DFT results

cubic diamond (C), substitutional Al adjacent to substitutional Be ($\mathrm{Al_{C}}$–$\mathrm{Be_{C}}$), charge 0, spin 1/2, about Cs symmetry, nucleus: C with 3 C at 1.50 to 1.53 Å and 1 Al at 1.87 Å, 2.78 Å from the atom with the most spin, mean of 2 alike by r2SCAN on HSE06 geometries (remark: in a test radical the isotropic part was over 25% off the all-electron value) => isotropic ¹³C hyperfine coupling constant 19.6 MHz, dipolar part of the ¹³C hyperfine interaction, (A∥ − A$_{iso}$)/2 9.01 MHz
4H-SiC [P63mc], S on C's site next to interstitial O, 4H polytype, charge +1, spin 1/2, on the quasi-cubic site of C, about C1 symmetry, nucleus: C with 3 Si at 1.80 to 1.90 Å, with the most spin by PBEsol on HSE06 geometries (remark: this charge is never the stable one) => isotropic ¹³C hyperfine coupling constant 58.4 MHz, dipolar part of the ¹³C hyperfine interaction, (A∥ − A$_{iso}$)/2 51.6 MHz, N↑ − N↓ in the atom's Voronoi cell 0.542 electrons